Simulation summary

w-boron nitride, point defect Va_N (q = 0), supercell of 48 atoms, under boron-rich conditions / PET-OMat-S (machine-learned potential) / formation enthalpy: 2.82 eV
Sc2ZnS4 [Fd-3m], neutral Sc interstitial, 28-atom cell, from the pure elements / PET-OMat-S (machine-learned potential) / formation enthalpy: -1.00 eV